Simulation summary

compound	symmetry	method	remark	highest-frequency Γ mode without LO–TO splitting [cm-1]
W2IrAg	Pmmm	PBEsol	without LO-TO splitting	222